Relaxed structures from a DFT study of In on Hf's site near the interface of amorphous HfO2 on amorphous InGa3Zn2O8

They can include metastable forms and reference structures, such as a clean host or a free molecule. Learned potentials proposed many of the starting structures, and made any amorphous part.

A periodic cell (Ga30Hf39In11O160Zn20, charge +1), relaxed in HSE06:
260
Lattice="11 0 0 0 11 0 0 0 25.96" pbc="T T T"
Ga 0.827 4.828 0.161
O 0.593 1.31 0.402
Ga 1.79 9.31 0.556
O 4.484 5.725 0.706
O 0.602 7.923 0.696
O 4.287 10.968 0.66
O 10.208 5.813 0.903
O 3.453 8.445 0.904
Zn 4.724 1.88 1.002
In 9.712 2.42 1.103
O 7.646 9.941 1.317
Zn 7.242 0.838 1.718
O 1.79 5.471 1.653
O 7.189 5.858 1.655
Zn 7.067 7.952 1.811
In 9.723 9.826 1.858
O 0.957 10.302 1.92
Ga 1.362 1.263 2.145
O 6.185 2.609 2.137
Zn 5.699 4.576 2.06
Ga 4.482 9.762 2.103
O 3.112 2.003 2.181
Ga 0.47 6.746 2.224
O 9.058 7.797 2.325
O 0.55 3 2.398
In 3.428 6.755 2.446
O 9.297 0.85 2.486
O 8.845 3.693 2.539
Ga 8.873 5.566 2.523
Zn 2.604 3.828 2.686
O 5.205 8.065 2.854
O 5.739 0.041 3.011
O 1.667 7.831 3.111
O 4.216 4.914 3.345
O 3.283 10.158 3.437
O 10.565 5.759 3.513
Zn 7.511 2.846 3.632
Zn 4.009 0.99 3.711
Ga 1.456 9.632 3.72
Ga 0.166 4.054 3.892
O 10.27 9.644 4
O 1.145 0.731 4.058
O 8.15 6.053 4.26
In 10.067 0.796 4.517
O 1.898 4.283 4.547
In 9.046 7.942 4.486
Ga 6.732 10.646 4.487
Ga 5.439 7.863 4.704
O 7.091 8.877 4.657
O 8.009 0.969 4.949
O 3.472 6.908 4.858
O 10.251 2.959 5.047
O 6.581 3.573 5.096
Ga 3.465 5.059 5.145
O 3.67 1.943 5.285
Ga 7.221 5.19 5.554
O 1.606 9.297 5.571
O 5.902 6.437 5.722
O 5.876 0.235 6
In 1.892 1.216 6.019
Ga 2.774 8.04 6.113
Zn 5.059 2.888 6.182
O 4.583 8.699 6.323
O 9.747 7.883 6.433
O 10.811 0.325 6.554
Zn 0.013 9.317 6.682
Ga 7.454 1.104 6.78
Ga 10.462 3.399 6.815
O 4.072 4.531 6.819
Ga 4.753 10.371 7.134
O 1.057 2.617 7.325
O 10.571 5.142 7.298
O 7.98 5.18 7.258
Zn 5.698 7.259 7.411
O 3.036 10.995 7.381
O 6.338 2.33 7.588
O 9.103 2.33 7.587
Ga 9.15 6.609 7.617
O 2.077 7.442 7.698
O 8.328 10.77 7.793
Ga 9.935 0.655 8.205
O 7.444 7.65 8.222
Zn 0.958 5.917 8.262
O 5.806 10.384 8.621
In 7.717 3.619 8.7
Ga 4.25 4.697 8.746
O 0.429 9.821 8.655
O 4.587 6.688 8.882
Ga 7.485 9.414 8.854
Ga 2.22 10.351 8.905
Zn 1.825 2.663 9.011
Zn 5.51 1.581 9.211
O 3.809 2.91 9.164
O 10.241 6.906 9.201
Ga 2.897 7.418 9.423
O 6.045 4.667 9.534
O 2.431 5.483 9.569
O 3.492 9.202 9.573
O 1.983 0.796 9.968
O 9.934 1.018 10.038
Ga 10.761 8.696 10.002
O 7.205 2.107 10.146
O 8.987 9.327 10.117
In 6.362 6.651 10.191
O 8.932 4.166 10.458
O 6.471 8.833 10.482
O 1.393 7.85 10.585
Ga 9.617 5.877 10.682
Ga 4.914 9.903 10.653
O 4.856 0.722 10.772
O 1.221 3.166 10.78
Ga 8.34 0.962 11.023
Zn 0.518 0.454 11.13
In 3.347 2.026 11.202
O 8.197 6.858 11.158
Ga 1.933 4.861 11.349
O 0.093 5.372 11.636
Zn 7.372 3.53 11.664
Ga 8.002 8.803 11.667
O 3.582 4.039 11.752
O 0.133 9.622 11.825
O 5.154 6.667 11.887
In 10.381 3.15 12.016
O 7.761 10.686 12.211
O 4.584 9.386 12.372
O 8.428 2.088 12.538
Ga 1.2 8.075 12.469
Ga 4.804 5.061 12.57
O 0.053 1.294 12.832
O 2.173 6.343 12.822
O 2.89 0.97 12.923
O 6.315 4.158 13.072
Zn 5.744 8.071 13.187
O 1.248 3.699 13.423
O 10.657 7.461 13.366
O 7.651 8.246 13.358
Zn 10.383 10.401 13.441
O 9.655 4.369 13.59
Zn 3.522 10.24 13.609
Hf 0.292 5.565 13.807
O 2.168 8.645 14.042
Hf 7.487 0.804 14.089
Hf 1.635 1.917 14.113
O 4.358 5.275 14.412
Zn 8.966 7.479 14.523
Hf 3.211 6.941 14.702
O 5.83 2.039 14.758
O 8.956 10.662 14.758
O 4.945 7.971 14.972
O 0.516 10.744 15.034
Hf 5.742 4.005 15.122
O 8.574 2.092 15.34
O 6.14 10.633 15.291
O 1.685 5.704 15.352
O 3.178 2.522 15.451
O 3.307 10.645 15.505
In 9.19 4.087 15.595
O 10.097 6.031 15.551
O 0.612 2.056 15.866
O 7.319 4.969 15.917
Hf 10.002 0.844 16.124
Hf 4.645 1.01 16.12
O 7.923 7.936 16.138
Hf 1.613 9.483 16.118
Hf 6.15 8.902 16.426
O 2.706 7.71 16.601
O 10.991 8.158 16.702
O 10.929 4.11 16.953
Hf 0.637 6.234 17.001
Hf 1.953 3.06 17.088
O 5.289 3.945 17.084
O 5.419 7.225 17.581
O 10.046 10.401 17.551
O 5.953 1.223 17.663
Hf 9.111 8.52 17.704
Hf 6.701 5.7 17.834
O 9.563 1.824 17.915
O 3.482 1.853 17.87
O 4.912 9.741 17.942
O 7.456 9.694 17.945
O 2.13 10.169 17.869
O 2.119 4.881 18.01
O 8.35 4.235 18.375
Hf 3.614 8.145 18.456
O 1.071 2.068 18.633
O 8.203 6.853 18.64
Hf 10.356 3.538 18.842
Hf 5.26 2.845 18.852
O 10.753 5.737 18.857
O 1.599 7.589 19.004
Hf 6.329 10.912 19.241
Hf 9.923 0.406 19.314
Hf 2.623 0.552 19.319
O 5.905 4.843 19.424
O 10.064 8.422 19.547
O 3.754 6.519 19.697
O 8.628 4.476 19.772
O 6.877 2.144 19.88
Hf 1.734 5.696 19.908
O 4.584 0.932 20.002
O 3.188 9.485 20.105
O 0.697 10.84 20.108
O 8.253 10.813 20.194
Hf 9.451 6.483 20.329
O 4.107 3.418 20.439
O 0.665 3.972 20.424
O 9.826 2.12 20.497
Hf 0.903 8.816 20.532
O 6.098 9.673 20.948
O 2.328 1.586 21.17
Hf 4.656 5.295 21.159
O 0.348 6.819 21.253
Hf 7.654 3.234 21.38
O 8.133 7.603 21.391
Hf 0.535 2.285 21.576
O 2.598 5.585 21.737
Hf 8.06 9.569 21.843
O 6.555 4.855 21.936
Hf 4.313 9.045 21.877
O 10.248 9.518 21.907
Hf 4.183 2.001 22.021
O 5.254 7.15 22.012
O 9.083 5.191 22.051
O 2.238 8.435 22.137
O 6.22 2.166 22.514
O 4.21 10.951 22.532
O 4.189 3.955 22.9
Hf 7.118 6.609 22.872
O 8.677 2.683 23.035
Hf 1.607 6.748 23.071
O 0.397 0.906 23.245
O 0.464 3.439 23.165
O 7.162 8.633 23.495
O 8.635 10.679 23.51
Hf 10.627 10.129 23.75
Hf 9.605 4.356 23.855
O 0.257 8.176 23.919
O 3.138 1.686 24.031
O 4.252 8.904 24.014
Hf 7.074 2.163 24.443
O 8.592 6.347 24.429
O 3.093 6.35 24.384
O 0.286 5.758 24.468
O 5.788 5.938 24.453
Hf 3.894 10.841 24.573
O 6.049 0.269 24.678
Hf 1.238 2.152 24.688
Hf 4.104 4.458 24.79
O 1.897 10.266 24.966
O 7.992 3.888 25.07
Hf 7.455 9.91 25.16
O 5.372 2.981 25.406
Hf 10.157 7.324 25.362
Hf 4.617 7.433 25.36
O 10.633 3.467 25.52
O 2.296 3.801 25.467
O 9.559 9.34 25.52
Zn 7.225 5.486 25.756
O 8.184 1.245 25.905
O 6.317 8.301 25.949

A periodic cell (Ga30Hf39In11O160Zn20, charge +1), relaxed in HSE06:
260
Lattice="11 0 0 0 11 0 0 0 25.96" pbc="T T T"
Ga 0.87 4.805 0.19
O 0.641 1.299 0.377
Ga 1.814 9.309 0.546
O 4.515 5.71 0.702
O 4.289 10.962 0.652
O 0.598 7.955 0.756
O 10.263 5.799 0.94
O 3.47 8.431 0.885
Zn 4.746 1.868 0.996
In 9.727 2.415 1.096
O 7.684 9.923 1.302
Zn 7.268 0.819 1.702
O 1.831 5.466 1.672
O 7.188 5.842 1.707
Zn 7.082 7.938 1.792
In 9.759 9.803 1.834
O 1.002 10.312 1.92
Ga 1.388 1.263 2.126
O 6.205 2.602 2.139
Zn 5.706 4.56 2.083
Ga 4.496 9.755 2.085
O 3.139 2 2.183
Ga 0.503 6.737 2.25
O 9.055 7.773 2.332
O 0.575 2.999 2.38
In 3.456 6.753 2.424
O 9.322 0.839 2.466
Ga 8.897 5.578 2.534
O 8.884 3.695 2.551
Zn 2.627 3.817 2.7
O 5.213 8.062 2.847
O 5.758 0.036 2.986
O 1.703 7.829 3.126
O 4.222 4.92 3.361
O 3.318 10.146 3.447
O 10.59 5.761 3.54
Zn 7.533 2.845 3.627
Zn 4.022 0.982 3.708
Ga 1.488 9.636 3.71
Ga 0.165 4.043 3.875
O 10.269 9.639 3.983
O 1.155 0.736 4.054
O 8.182 6.05 4.289
In 10.068 0.786 4.491
In 9.034 7.956 4.486
Ga 6.733 10.654 4.476
O 1.897 4.253 4.56
Ga 5.424 7.883 4.697
O 7.079 8.887 4.67
O 8.002 0.985 4.927
O 3.46 6.916 4.879
O 10.255 2.945 5.031
O 6.592 3.576 5.094
Ga 3.443 5.074 5.143
O 3.667 1.943 5.278
Ga 7.203 5.205 5.547
O 1.59 9.312 5.564
O 5.885 6.451 5.708
O 5.862 0.256 5.978
In 1.869 1.267 6.007
Ga 2.749 8.053 6.111
Zn 5.043 2.916 6.151
O 4.557 8.724 6.322
O 10.78 0.338 6.537
O 9.698 7.92 6.453
Zn 10.998 9.333 6.67
Ga 7.429 1.152 6.754
Ga 10.423 3.411 6.793
O 4.053 4.546 6.819
Ga 4.715 10.411 7.103
O 1.011 2.635 7.336
O 7.916 5.215 7.276
O 10.515 5.161 7.257
O 3.002 0.034 7.38
Zn 5.629 7.267 7.392
O 6.285 2.354 7.579
O 9.05 2.35 7.557
Ga 9.099 6.629 7.612
O 2.021 7.482 7.696
O 8.273 10.8 7.776
Ga 9.895 0.665 8.175
Zn 0.895 5.949 8.216
O 7.353 7.678 8.238
O 0.399 9.853 8.644
O 5.733 10.433 8.62
In 7.663 3.641 8.683
Ga 4.201 4.716 8.734
Ga 7.421 9.457 8.834
O 4.508 6.7 8.87
Ga 2.182 10.397 8.902
Zn 1.727 2.701 9.046
Zn 5.444 1.587 9.189
O 3.729 2.953 9.186
O 10.18 6.905 9.198
Ga 2.818 7.449 9.433
O 5.986 4.688 9.556
O 2.324 5.525 9.558
O 3.428 9.23 9.601
O 1.95 0.835 9.984
O 9.911 1.034 9.999
Ga 10.715 8.722 9.976
O 7.155 2.098 10.103
O 8.94 9.319 10.067
In 6.296 6.703 10.156
O 8.841 4.194 10.45
O 6.425 8.915 10.492
O 1.313 7.882 10.603
Ga 9.536 5.893 10.678
Ga 4.848 9.96 10.653
O 4.796 0.785 10.791
O 1.079 3.203 10.803
Ga 8.338 1.033 10.991
Zn 0.48 0.519 11.136
In 3.289 2.099 11.217
O 8.117 6.882 11.155
Ga 1.773 4.924 11.307
Zn 7.229 3.558 11.594
Ga 7.971 8.797 11.629
O 10.975 5.41 11.702
O 3.401 4.117 11.76
O 5.05 6.772 11.834
O 0.04 9.659 11.817
In 10.261 3.223 12.121
O 7.995 10.701 12.231
O 4.568 9.509 12.402
O 8.322 2.161 12.514
Ga 4.66 5.164 12.486
Ga 1.074 8.141 12.505
O 10.904 1.29 12.841
O 2.044 6.439 12.844
O 2.749 1.075 12.939
O 6.107 4.157 12.949
Zn 5.686 8.132 13.177
Zn 9.983 10.52 13.196
O 7.583 8.322 13.341
O 10.555 7.5 13.442
O 1.022 3.688 13.535
Zn 3.49 10.355 13.627
O 9.474 4.5 13.651
Hf 0.205 5.599 13.917
O 2.065 8.795 14.046
Hf 7.412 0.84 14.105
Hf 1.486 1.887 14.182
O 4.178 5.331 14.321
Zn 8.919 7.606 14.523
O 5.711 2.003 14.559
Hf 3.139 7.05 14.653
O 8.94 10.651 14.801
Hf 5.511 4.008 14.988
O 4.897 8.029 14.952
O 0.609 0.241 15.294
O 8.438 2.103 15.321
O 6.168 10.667 15.333
O 1.671 5.809 15.363
O 2.926 2.426 15.535
O 3.36 10.694 15.539
In 8.847 4.236 15.587
O 6.916 5.155 15.697
O 10.16 5.988 15.717
Hf 4.715 1.107 16.145
O 0.277 2.449 16.077
Hf 1.636 9.648 16.124
Hf 9.827 0.862 16.198
O 7.934 7.867 16.17
Hf 6.143 8.88 16.446
O 2.673 7.776 16.574
O 0.021 8.295 16.631
O 5.081 3.379 16.825
O 0.016 3.688 16.757
Hf 0.767 6.463 17.032
Hf 2.029 2.942 17.307
O 5.441 7.193 17.529
O 8.464 4.313 17.6
O 10.035 10.411 17.576
O 6.023 1.105 17.677
Hf 9.138 8.516 17.73
Hf 6.911 5.729 17.769
O 7.482 9.65 17.93
O 2.183 10.07 17.922
O 3.523 1.727 17.972
O 9.445 1.805 17.973
O 2.182 4.817 17.977
O 4.955 9.668 17.994
Hf 3.671 8.084 18.429
O 1.054 1.74 18.618
O 10.754 5.65 18.675
O 8.241 6.879 18.692
Hf 5.325 2.752 18.812
Hf 9.983 3.611 18.823
O 1.625 7.483 18.93
O 5.964 4.726 19.169
Hf 10.069 0.413 19.337
Hf 6.416 10.863 19.28
Hf 2.683 0.426 19.399
O 10.156 8.359 19.512
O 3.799 6.444 19.666
O 6.951 2.057 19.849
Hf 1.76 5.593 19.872
O 4.66 0.877 20.047
O 8.783 4.491 20.13
O 3.24 9.374 20.118
O 0.781 10.733 20.203
O 8.371 10.742 20.162
O 0.671 3.901 20.265
O 4.216 3.384 20.415
Hf 9.466 6.43 20.387
O 9.824 2.094 20.516
Hf 0.951 8.724 20.528
O 6.158 9.666 20.988
Hf 4.707 5.27 21.131
O 2.365 1.608 21.154
O 0.4 6.715 21.198
Hf 7.69 3.18 21.328
O 8.11 7.605 21.313
Hf 0.567 2.329 21.535
O 2.631 5.505 21.702
O 6.626 4.845 21.846
Hf 8.128 9.542 21.835
Hf 4.369 8.981 21.887
O 10.3 9.421 21.918
Hf 4.236 1.964 22.006
O 5.299 7.111 21.999
O 2.277 8.342 22.137
O 9.117 5.549 22.371
O 6.251 2.114 22.52
O 4.207 10.911 22.52
O 4.247 3.934 22.877
Hf 7.238 6.576 22.894
O 8.705 2.757 23.019
O 0.479 3.468 23.134
Hf 1.628 6.67 23.06
O 0.424 0.908 23.22
O 7.252 8.596 23.497
O 8.699 10.67 23.497
Hf 10.695 10.104 23.739
Hf 9.624 4.375 23.925
O 0.311 8.134 23.926
O 3.172 1.671 24.027
O 4.29 8.879 24.007
Hf 7.102 2.156 24.434
O 5.817 5.902 24.437
O 3.124 6.315 24.36
O 0.321 5.742 24.513
O 8.552 6.406 24.642
Hf 3.923 10.82 24.555
O 6.084 0.241 24.673
Hf 1.265 2.145 24.661
Hf 4.143 4.432 24.763
O 1.916 10.238 24.939
O 8.014 3.872 25.112
Hf 7.506 9.893 25.143
Hf 4.654 7.402 25.34
O 5.403 2.954 25.396
Hf 10.202 7.316 25.386
O 10.675 3.453 25.533
O 2.33 3.79 25.457
O 9.623 9.355 25.518
Zn 7.213 5.465 25.806
O 8.211 1.234 25.895
O 6.322 8.306 25.944

A periodic cell (Ga30Hf39In11O160Zn20, net moment 1 μB), relaxed in HSE06:
260
Lattice="11 0 0 0 11 0 0 0 25.96" pbc="T T T"
Ga 0.855 4.837 0.165
O 0.614 1.317 0.391
Ga 1.809 9.32 0.554
O 4.507 5.73 0.714
O 0.597 7.958 0.739
O 4.296 10.972 0.659
O 10.241 5.822 0.93
O 3.465 8.444 0.9
Zn 4.738 1.882 0.987
In 9.723 2.423 1.096
O 7.666 9.947 1.318
Zn 7.255 0.841 1.705
O 1.814 5.475 1.661
O 7.193 5.852 1.681
Zn 7.075 7.95 1.802
In 9.742 9.823 1.848
O 0.986 10.317 1.926
Ga 1.376 1.266 2.137
O 6.196 2.61 2.137
Zn 5.702 4.575 2.064
Ga 4.492 9.762 2.094
O 3.128 2.005 2.18
Ga 0.492 6.746 2.24
O 9.051 7.793 2.333
O 0.567 3 2.4
In 3.45 6.756 2.433
O 9.319 0.853 2.481
O 8.871 3.699 2.545
Ga 8.89 5.578 2.525
Zn 2.612 3.827 2.69
O 5.213 8.066 2.858
O 5.751 0.043 3.001
O 1.692 7.831 3.123
O 4.221 4.912 3.352
O 3.305 10.156 3.443
O 10.582 5.765 3.531
Zn 7.524 2.854 3.624
Zn 4.021 0.992 3.707
Ga 1.477 9.635 3.72
Ga 0.166 4.051 3.892
O 10.277 9.641 3.992
O 1.156 0.732 4.065
O 8.169 6.048 4.274
In 10.074 0.791 4.512
In 9.046 7.946 4.489
Ga 6.737 10.644 4.479
O 1.899 4.271 4.554
Ga 5.437 7.867 4.707
O 7.091 8.877 4.667
O 8.013 0.964 4.946
O 3.473 6.904 4.868
O 10.252 2.954 5.045
O 6.588 3.571 5.091
Ga 3.462 5.058 5.146
O 3.674 1.94 5.284
Ga 7.221 5.19 5.553
O 1.605 9.293 5.572
O 5.903 6.437 5.719
O 5.87 0.233 5.987
In 1.893 1.227 6.021
Ga 2.766 8.032 6.118
Zn 5.059 2.894 6.176
O 4.575 8.697 6.326
O 9.738 7.886 6.44
O 10.806 0.322 6.554
Zn 0.013 9.313 6.686
Ga 7.446 1.1 6.774
Ga 10.45 3.395 6.814
O 4.069 4.531 6.819
Ga 4.742 10.374 7.124
O 1.049 2.622 7.326
O 10.556 5.141 7.29
O 7.965 5.178 7.263
Zn 5.677 7.245 7.412
O 3.026 10.995 7.384
O 6.326 2.325 7.58
O 9.091 2.325 7.582
Ga 9.132 6.609 7.62
O 2.057 7.438 7.7
O 8.316 10.761 7.782
Ga 9.921 0.645 8.202
O 7.423 7.649 8.217
Zn 0.934 5.912 8.271
O 5.793 10.391 8.61
In 7.699 3.613 8.698
O 0.416 9.813 8.655
Ga 4.223 4.687 8.751
O 4.558 6.679 8.88
Ga 7.463 9.413 8.851
Ga 2.206 10.35 8.908
Zn 1.79 2.666 9.026
Zn 5.484 1.573 9.202
O 3.781 2.9 9.155
O 10.218 6.897 9.206
Ga 2.87 7.41 9.432
O 6.02 4.66 9.527
O 2.396 5.477 9.577
O 3.471 9.194 9.578
O 1.956 0.791 9.972
O 9.914 1 10.031
Ga 10.739 8.696 10.01
O 7.184 2.088 10.13
O 8.963 9.321 10.111
In 6.338 6.647 10.188
O 8.889 4.165 10.452
O 6.446 8.834 10.474
O 1.364 7.841 10.587
Ga 9.583 5.868 10.687
Ga 4.89 9.898 10.663
O 4.822 0.717 10.76
O 1.173 3.161 10.785
Ga 8.323 0.956 11.02
Zn 0.491 0.457 11.141
In 3.318 2.021 11.208
O 8.168 6.861 11.152
Ga 1.88 4.852 11.373
Zn 7.329 3.513 11.643
O 3.543 4.037 11.723
O 0.032 5.349 11.667
Ga 7.976 8.81 11.669
O 0.104 9.61 11.828
O 5.119 6.676 11.871
In 10.342 3.151 12.075
O 7.733 10.687 12.206
O 4.567 9.387 12.381
O 8.41 2.092 12.524
Ga 4.758 5.066 12.541
Ga 1.164 8.053 12.479
O 0.035 1.287 12.842
O 2.133 6.334 12.813
O 2.869 0.969 12.93
O 6.247 4.129 13.024
Zn 5.726 8.065 13.191
O 1.236 3.698 13.418
O 10.625 7.439 13.383
O 7.632 8.237 13.353
Zn 10.378 10.395 13.457
Zn 3.499 10.235 13.621
O 9.639 4.334 13.687
Hf 0.257 5.545 13.856
O 2.144 8.643 14.033
Hf 7.462 0.809 14.104
Hf 1.621 1.919 14.136
O 4.303 5.275 14.374
Zn 8.94 7.457 14.531
O 5.8 2.035 14.741
Hf 3.192 6.953 14.7
O 8.942 10.664 14.752
O 4.934 7.968 14.968
O 0.513 10.746 15.038
Hf 5.688 4.018 15.093
O 8.536 2.093 15.349
O 6.131 10.628 15.288
O 1.678 5.715 15.355
O 3.139 2.519 15.474
O 3.296 10.643 15.512
O 10.09 6.021 15.602
In 9.108 4.114 15.716
O 7.216 5.092 15.756
O 0.574 2.061 15.866
Hf 9.977 0.852 16.123
Hf 4.633 1.012 16.118
O 7.942 7.947 16.139
Hf 1.596 9.482 16.143
Hf 6.158 8.885 16.433
O 2.719 7.716 16.598
O 0.006 8.15 16.713
O 10.988 4.106 16.999
Hf 0.655 6.223 17.032
Hf 1.903 3.034 17.14
O 5.31 3.912 17.06
O 10.07 10.398 17.539
O 5.95 1.204 17.649
O 5.448 7.207 17.566
Hf 9.127 8.515 17.715
Hf 6.776 5.66 17.814
O 3.491 1.85 17.882
O 9.553 1.815 17.916
O 8.386 4.24 17.889
O 4.926 9.722 17.948
O 7.467 9.694 17.936
O 2.128 10.161 17.884
O 2.165 4.871 18.021
Hf 3.657 8.109 18.448
O 8.218 6.863 18.646
O 1.067 1.965 18.653
Hf 5.262 2.834 18.828
Hf 10.194 3.591 18.844
O 10.763 5.764 18.87
O 1.637 7.559 18.998
Hf 6.359 10.915 19.234
Hf 9.988 0.407 19.302
Hf 2.632 0.541 19.326
O 5.966 4.795 19.41
O 10.104 8.432 19.544
O 3.799 6.495 19.698
O 6.887 2.096 19.845
Hf 1.754 5.664 19.909
O 4.595 0.928 20.007
O 8.744 4.506 20.006
O 3.219 9.446 20.103
O 0.733 10.812 20.15
O 8.3 10.803 20.166
O 4.136 3.421 20.434
O 0.655 3.966 20.389
Hf 9.457 6.491 20.358
O 9.823 2.101 20.498
Hf 0.941 8.791 20.519
O 6.118 9.706 20.958
O 2.337 1.601 21.174
Hf 4.705 5.298 21.155
Hf 7.65 3.22 21.309
O 0.381 6.814 21.256
O 8.09 7.648 21.333
Hf 0.54 2.307 21.548
O 2.626 5.579 21.738
Hf 8.079 9.591 21.83
O 6.604 4.853 21.937
Hf 4.343 9.03 21.867
O 10.251 9.503 21.921
Hf 4.2 1.992 22.002
O 5.294 7.15 22.011
O 2.263 8.429 22.149
O 9.098 5.476 22.261
O 6.228 2.138 22.504
O 4.208 10.944 22.527
O 4.22 3.951 22.893
Hf 7.21 6.609 22.877
O 8.682 2.76 22.989
Hf 1.62 6.748 23.063
O 0.408 0.919 23.242
O 0.457 3.455 23.156
O 7.225 8.635 23.506
O 8.649 10.716 23.511
Hf 10.639 10.14 23.742
Hf 9.617 4.38 23.884
O 0.279 8.184 23.933
O 3.152 1.69 24.034
O 4.282 8.906 24.011
Hf 7.092 2.171 24.415
O 5.803 5.935 24.45
O 3.106 6.348 24.387
O 0.306 5.773 24.492
O 8.566 6.399 24.568
Hf 3.91 10.842 24.561
O 6.065 0.275 24.68
Hf 1.252 2.163 24.673
Hf 4.127 4.461 24.771
O 1.921 10.265 24.964
O 8.01 3.885 25.083
Hf 7.478 9.918 25.154
Hf 4.641 7.431 25.341
O 5.396 2.982 25.397
Hf 10.18 7.34 25.379
O 10.656 3.481 25.533
O 2.317 3.809 25.462
O 9.584 9.366 25.527
Zn 7.218 5.479 25.779
O 8.197 1.258 25.899
O 6.318 8.322 25.957
